DFT results

Formula & Case & Theory & Remark & Dissociation energy at 0 K [eV] \\
\hline
the gas-phase dissociation Cr(CO)5(NCMe)⁺ → Cr(CO)5 + MeCN⁺ & NCMe: acetonitrile & ωB97M-V//ωB97X-D3(BJ) & not checked against measurements; far from the other functionals; the double hybrid and the other functionals disagree & 6.47 \\
gas-phase dissociation ScCl3(py)⁻ → ScCl2(py) + Cl⁻ & py: pyridine & ωB97M-V//ωB97X-D3(BJ) & not checked against measurements & 3.07 \\
the gas-phase dissociation Hf(vinyl)(NMe2)3⁻ → Hf(NMe2)3⁻ + C2H3 & - & ωB97M-V//ωB97X-D3(BJ) & not checked against measurements; the ion is at best metastable & 3.46 \\
gas-phase dissociation AsCl2(hmds)⁻ → AsCl(hmds) + Cl⁻ & hmds: bis(trimethylsilyl)amido & ωB97M-V//ωB97X-D3(BJ) & not checked against measurements & 1.31 \\
gas-phase dissociation P(NH2)(OtBu)2⁻ (in loosely held pieces) → P(OtBu)2⁻ + NH2 & - & ωB97M-V//ωB97X-D3(BJ) & not checked against measurements; the ion is at best metastable & 2.75 \\
the gas-phase dissociation SiCl3(hfac)⁺ → SiCl3 + hfac⁺ (rearranged) & hfac: hexafluoroacetylacetonato & ωB97M-V//ωB97X-D3(BJ) & not checked against measurements & 4.17 \\
gas-phase dissociation BMe2(acac)⁻ → BMe(acac)⁻ + CH3 & acac: acetylacetonato & ωB97M-V//ωB97X-D3(BJ) & not checked against measurements & 2.93 \\
gas-phase dissociation Zr(NMe2)2(OH)⁺ → Zr(NMe2)(OH) + NMe2⁺ (rearranged) & - & ωB97M-V//ωB97X-D3(BJ) & not checked against measurements; a ground state's spin is unsure; spin-contaminated & 4.18 \\
gas-phase dissociation AsMe2(tBu)⁺ → AsMe(tBu)⁺ + CH3 & - & ωB97M-V//ωB97X-D3(BJ) & not checked against measurements & 2.38 \\
the gas-phase dissociation Pt(CO)3(PMe3)⁺ → Pt(CO)2(PMe3) + CO⁺ & - & ωB97M-V//ωB97X-D3(BJ) & not checked against measurements & 7.84 \\
gas-phase dissociation Co(CO)(NO)(py)⁺ → Co(CO)(NO)⁺ + pyridine & py: pyridine & ωB97M-V//ωB97X-D3(BJ) & not checked against measurements; spin-contaminated & 2.26 \\
gas-phase dissociation MnCp(CO)2(OH2)⁺ → MnCp(CO)2⁺ + H2O & - & ωB97M-V//ωB97X-D3(BJ) & not checked against measurements; the double hybrid and the other functionals disagree; a ground state's spin is unsure & 0.98 \\
gas-phase dissociation NiMe2(tmeda)⁺ → NiMe(tmeda) + CH3⁺ & tmeda: tetramethylethylenediamine & ωB97M-V//ωB97X-D3(BJ) & not checked against measurements & 5.91 \\
gas-phase dissociation V(SiMe3)Cl3⁺ (rearranged) → VCl3 + SiMe3⁺ & - & ωB97M-V//ωB97X-D3(BJ) & not checked against measurements & 1.28 \\
gas-phase dissociation SeCl(OtBu)⁻ → SeCl + OtBu⁻ & - & ωB97M-V//ωB97X-D3(BJ) & not checked against measurements & 2.25 \\
gas-phase dissociation TiCl3(hfac)⁻ → TiCl3⁻ + hfac & hfac: hexafluoroacetylacetonato & ωB97M-V//ωB97X-D3(BJ) & not checked against measurements; far from the other functionals & 4.61 \\